Computed values

Compound  Case  Method  Remark  O 1s binding energy shift without final-state effects, relative to the O average in the defect-free film [eV]  Initial-state O 1s core-level binding energy shift relative to the same atom in the defect-free structure [eV]
a-In-Ga-O (cation ratio In:Ga = 2:1)  O atom (bonded to 3 In and 1 Ga; 3.23 Å from the defect) at interstitial H (charge +1; as a hydroxyl; nearest metals In at 2.5 Å, In at 2.6 Å, Ga at 2.6 Å, In at 3.0 Å and In at 3.3 Å)  DFT (r2SCAN)  not checked against measurements; a learned potential made the glass; without the cell's charged background, about 0.2 eV higher per unit of positive charge; with the core hole its sign may differ  0.23  0.10
amorphous In-Ga-Zn-O (In:Ga:Zn = 1:3:6)  O atom (bonded to 1 Ga and 3 Zn; to 1 Ga and 2 Zn without the defect; 2.61 Å from the defect) at an O vacancy (charge +2; the missing O was bonded to 1 In and 3 Zn; nearest metals Zn at 2.2 Å, Zn at 2.2 Å, Zn at 2.3 Å, In at 2.4 Å and Zn at 3.0 Å)  DFT (r2SCAN)  not checked against measurements; a learned potential made the glass; includes a lasting rearrangement of the glass; without the cell's charged background, about 0.2 eV higher per unit of positive charge; with the core hole its sign may differ  0.16  0.51